Calculated properties

hydroxylated α-Al2O3(0001), with 15.3 bridging OH per nm², C atom (in C4H10O2Si; bonded to 3 H and C; one of 2 alike) of the adsorbed product of the step O-H* + O-Si(OEt)3* → (O)2Si(OEt)2* + EtOH (earlier: Si(OEt)4 binds at O-H and loses OEt as EtOH), coverage 0.73 per nm² by HSE06 ΔSCF on r²SCAN+rVV10 geometries (remark: its lab check passed, but had no case like this; the product may have lower forms) -> C 1s core-level binding energy (CLBE, from the surface's pre-adsorption vacuum level, aligned to one measured peak) 289.44 eV